DFT results

At the r2SCAN+rVV10 level, WZ Al$_{0.75}$Sc$_{0.25}$N(0001) between B-terminated TiB$_{2}$(0001) plates with no voltage across them (8 cation planes thick, ordered alloy with zigzag chains of the rarer cation, AlB2-type TiB2 strained to fit the film, abrupt single-domain model, at the interface that the polarization points toward) (remark: not checked against measurements; the electrode is strained by up to 6.8%) shows an areal density of contacts from the film's Al to the electrode's B of 8.4 per nm², a shortest length of contacts from the film's Al to the electrode's B of 2.27 Å, a mean length of contacts from the film's Al to the electrode's B of 2.28 Å, an areal density of contacts from the film's Sc to the electrode's B of 11.1 per nm², a shortest length of contacts from the film's Sc to the electrode's B of 2.40 Å and a mean length of contacts from the film's Sc to the electrode's B of 2.82 Å.
According to r2SCAN+rVV10, WZ Al$_{0.75}$Sc$_{0.25}$N(0001) between B-terminated ZrB$_{2}$(0001) plates with no voltage across them (8 cation planes thick, ordered alloy with zigzag chains of the rarer cation, AlB2-type ZrB2 strained to fit the film, abrupt single-domain model, at the interface that the polarization points toward) (remark: not checked against measurements) has an areal density of contacts from the film's Al to the electrode's B of 8.4 per nm², a shortest length of contacts from the film's Al to the electrode's B of 2.26 Å, a mean length of contacts from the film's Al to the electrode's B of 2.27 Å, an areal density of contacts from the film's Sc to the electrode's B of 11.1 per nm², a shortest length of contacts from the film's Sc to the electrode's B of 2.38 Å and a mean length of contacts from the film's Sc to the electrode's B of 2.81 Å.